* tetragonal Bi3Ni3Ti2 (P4/nmm): r2SCAN+rVV10 density 9.28 g/cm^3, decomposition energy ΔE_d (compound minus competing phases) 103 meV atom⁻¹, cohesive energy 4.23 eV per atom, electronic density of states at the Fermi level N(E_F) 0.56 per eV per atom
* monoclinic VNbO5 (Cc): r²SCAN density 4.72 g/cm^3, decomposition energy ΔE_d (compound minus competing phases) 63 meV atom⁻¹, cohesive energy 6.27 eV per atom
* orthorhombic Mo7Si3 (Pmc2_1): r²SCAN density 8.68 g/cm^3, decomposition energy ΔE_d (compound minus competing phases) 96 meV atom⁻¹, cohesive energy 5.60 eV per atom, electronic density of states at the Fermi level N(E_F) 0.47 per eV per atom
* tetragonal Co4Zr3Si4 (I4/mmm): r²SCAN density 6.63 g/cm^3, decomposition energy ΔE_d (compound minus competing phases) 17 meV atom⁻¹, cohesive energy 5.73 eV per atom, electronic density of states at the Fermi level N(E_F) 0.58 per eV per atom
* monoclinic Sc2Si5Sb3 (P2_1/m): r2SCAN+rVV10 density 4.17 g/cm^3, decomposition energy ΔE_d (compound minus competing phases) 64 meV atom⁻¹, cohesive energy 4.48 eV per atom, electronic density of states at the Fermi level N(E_F) 0.08 per eV per atom
* β′-molybdenum trioxide: r2SCAN+U density 4.47 g/cm^3, decomposition energy ΔE_d (compound minus competing phases) -37 meV atom⁻¹ [experiment: MoO3 (orthorhombic layer structure, Pbnm, Pnma): density 4.709 g/cm³ (298 K, from lattice parameters)]
* LaFeSnO5 (P212121): r2SCAN+U+rVV10 density 6.25 g/cm^3, decomposition energy ΔE_d (compound minus competing phases) 45 meV atom⁻¹
* ScZrTa3C5 (R3m): r²SCAN density 10.50 g/cm^3, decomposition energy ΔE_d (compound minus competing phases) 17 meV atom⁻¹, cohesive energy 8.01 eV per atom, electronic density of states at the Fermi level N(E_F) 0.20 per eV per atom
* monoclinic Ta2AgYTe6 (Cm): r2SCAN+rVV10 density 7.50 g/cm^3, decomposition energy ΔE_d (compound minus competing phases) 157 meV atom⁻¹, cohesive energy 4.46 eV per atom, electronic density of states at the Fermi level N(E_F) 0.35 per eV per atom
* tetragonal FeLaSiH (P4/nmm): r²SCAN density 5.60 g/cm^3, decomposition energy ΔE_d (compound minus competing phases) 18 meV atom⁻¹, cohesive energy 4.50 eV per atom, electronic density of states at the Fermi level N(E_F) 0.11 per eV per atom
* triclinic WNbGaS5 (P-1): r2SCAN+rVV10 density 5.77 g/cm^3, decomposition energy ΔE_d (compound minus competing phases) 63 meV atom⁻¹, cohesive energy 5.16 eV per atom, electronic density of states at the Fermi level N(E_F) 0.08 per eV per atom
* cubic TcCu3O4 (P-43m): r2SCAN+U density 5.96 g/cm^3, decomposition energy ΔE_d (compound minus competing phases) 194 meV atom⁻¹